{"compound": "HfNBr", "space_group": "Pmmn", "system": "2D sheet, 2 ML", "method": "rVV10", "ionisation energy [eV]": 6.17}